According to r2SCAN+SOC, AlSiTe (space group R-3m) has a SOC-induced valence-band spin splitting of 0.00 meV, a linear-in-k valence-band spin-splitting parameter of 0.00 eV Å, a spin-orbit-induced spin splitting in the conduction band of 0.00 meV and a linear spin-splitting coefficient of the conduction band of 0.00 eV Å.
According to r2SCAN+SOC, C12H22N2O2S2 (space group P-1) has a SOC-induced valence-band spin splitting of 0.00 meV, a linear-in-k valence-band spin-splitting parameter of 0.00 eV Å, a spin-orbit-induced spin splitting in the conduction band of 0.00 meV and a linear spin-splitting coefficient of the conduction band of 0.00 eV Å.
According to r2SCAN+SOC, CaZnAs (space group C2/m) has a SOC-induced valence-band spin splitting of 0.00 meV, a linear-in-k valence-band spin-splitting parameter of 0.00 eV Å, a spin-orbit-induced spin splitting in the conduction band of 0.00 meV and a linear spin-splitting coefficient of the conduction band of 0.00 eV Å.
According to r2SCAN+SOC, Ba5TeS4 (space group C2/m) has a SOC-induced valence-band spin splitting of 0.00 meV, a linear-in-k valence-band spin-splitting parameter of 0.00 eV Å, a spin-orbit-induced spin splitting in the conduction band of 0.00 meV and a linear spin-splitting coefficient of the conduction band of 0.00 eV Å.